Simulation summary

[r2SCAN+rVV10] alpha-arsenic triselenide, Cr interstitial: net atomic charge of Cr from Bader analysis, defect charge state +3 = 1.25 e, net atomic charge of Cr from Bader analysis, defect charge state +2 = 1.13 e, net atomic charge of Cr from Bader analysis, defect charge state -1 = 1.06 e, net atomic charge of Cr from Bader analysis, defect charge state -2 = 1.07 e, net atomic charge of Cr from Bader analysis, defect charge state -3 = 1.09 e